* thermal-mode ALD Ir on Ir(111) (precursor: Ir(CH2CHCH2)(CO)3, co-reactant: (CH3)2NNH2), doses: 10 Pa for 2 s then 100 Pa for 10 s, with 5 s purges: a mean-field microkinetic model on RPBE//rev-vdW-DF2 (worse than guessing on published processes) (remark: this model missed its lab check; the model has no sink for the precursor's carbon, so any that stays limits growth; unlimited, CVD-like growth from an endless supply of gas, with solid C favoured) net growth per cycle (GPC) of Ir at 200 °C 1.5 atoms/nm², net growth per cycle (GPC) of Ir at 300 °C 34 atoms/nm², net growth per cycle (GPC) of Ir at 400 °C 1900 atoms/nm²